[r²SCAN] HfN(10-10) surface (P6_3/mmc): r2SCAN-calculated energy of nondissociative adsorption of H2O = -0.87 eV
[r²SCAN] Bi3PbIn4(213) surface (I4/mcm): r2SCAN-calculated energy of nondissociative adsorption of H2O = -0.25 eV